Simulation summary

A surface Al atom (bonded to 4 O and 2 F; 2.7 Å below the surface's top heavy atom) of a-Al₂O₃ with F coverage of 7.2 nm⁻² was studied in PBEsol ΔSCF on r2SCAN+rVV10 geometries (remark: its lab check passed, but had no case like this; one small patch, and a learned potential made the glass; the surface is metastable, as it has a lower form), where its Al 2p3/2 binding energy shift relative to the substrate peak equals 0.71 eV.